DFT results

We ran r2SCAN on triclinic BaCu2(PO4)2 in P-1 and found that its elastic stiffness C24 is -16.4 GPa, its elastic stiffness C25 is 3.5 GPa, its elastic stiffness C26 is 18.4 GPa, its elastic stiffness C34 is -6.0 GPa, its elastic stiffness C35 is 12.4 GPa and its elastic stiffness C36 is 8.5 GPa.
We ran r2SCAN on In2Ga3Bi in C2/m (remark: elastically unstable) and found that its elastic stiffness C44 is -2.1 GPa, its elastic stiffness C55 is 2.4 GPa, its elastic stiffness C66 is 3.0 GPa, its elastic stiffness C15 is 1.8 GPa, its elastic stiffness C25 is 1.3 GPa and its elastic stiffness C35 is 5.7 GPa.
We ran r2SCAN on monoclinic barium platinum tin silicide Ba2Pt6SnSi in C2/m and found that its elastic stiffness C46 is -9.8 GPa.
We ran r2SCAN on monoclinic Ti-Ni-Zn compound Ti2Ni4Zn3 in C2/m and found that its elastic stiffness C46 is -3.1 GPa.
When MnPd4Zn3 in Pmmm is calculated with r2SCAN, the elastic stiffness C44 is 74.3 GPa, the elastic stiffness C55 is 83.3 GPa and the elastic stiffness C66 is 83.3 GPa.
We ran r2SCAN on monoclinic GaPO2S2 in C2 and found that its elastic stiffness C11 is 50.0 GPa, its elastic stiffness C12 is 34.0 GPa, its elastic stiffness C13 is 7.8 GPa, its elastic stiffness C22 is 66.4 GPa, its elastic stiffness C23 is 20.6 GPa and its elastic stiffness C33 is 59.9 GPa.
We ran r2SCAN on rhombohedral Sc-Cu-Au-Al compound ScCuAu4Al2 in R-3m and found that its elastic stiffness C11 is 210 GPa, its elastic stiffness C12 is 108 GPa, its elastic stiffness C13 is 104 GPa, its elastic stiffness C33 is 101 GPa, its elastic stiffness C44 is 34.4 GPa and its elastic stiffness C14 is -22.1 GPa.
We ran r²SCAN+U on triclinic copper iron vanadium oxide Cu3Fe4V6O24 in P1 and found that its elastic stiffness C24 is 3.9 GPa, its elastic stiffness C25 is -6.5 GPa, its elastic stiffness C26 is 0.6 GPa, its elastic stiffness C34 is -5.5 GPa, its elastic stiffness C35 is -6.6 GPa and its elastic stiffness C36 is 1.3 GPa.
When CaYPd2Si4 in Amm2 is calculated with r2SCAN, the elastic stiffness C44 is 40.6 GPa, the elastic stiffness C55 is 59.6 GPa and the elastic stiffness C66 is 51.9 GPa.
When triclinic C18H10F2N2O4 in P-1 is calculated with r²SCAN+rVV10, the elastic stiffness C24 is 2.5 GPa, the elastic stiffness C25 is -0.3 GPa, the elastic stiffness C26 is 1.1 GPa, the elastic stiffness C34 is 10.2 GPa, the elastic stiffness C35 is 5.7 GPa and the elastic stiffness C36 is 1.9 GPa.
We ran r²SCAN+U on cubic SrVO3 in Pm-3m and found that its elastic stiffness C11 is 305 GPa, its elastic stiffness C12 is 138 GPa and its elastic stiffness C44 is 116 GPa.
When monoclinic ordered TiGe0.75Si0.25 in P21/m is calculated with r2SCAN, the elastic stiffness C46 is 3.0 GPa.